Computed values

We ran DFT (r2SCAN) on monoclinic As4Rh7Sc3 in C2/m, no. 12 and found that its interband ε_2 at 3 eV is 16 and its interband ε_2 at 5 eV is 7.6. We ran r2SCAN+U on orthorhombic thallium nickelate in Pnma, no. 62 and found that its bare Drude plasma energy is 2.18 eV, its solar absorptance at zero transmittance is 69 %, its luminous transmittance T_lum for a 10 nm thin film is 62 % and its ⟨ε_2^inter⟩ (800–2500 nm) is 9.0. When triclinic Ge4MgO12V2 in P1, no. 1 is calculated with r2SCAN+U, the atomic volume is 12.0 Å³/atom. When Mg2Zn3 in Cmce is calculated with DFT (r2SCAN), the per-atom electron population of the occupied Zn(3d) states is 10 and the Zn 3d-band center vs. E_F (occupied states) is -7.89 eV.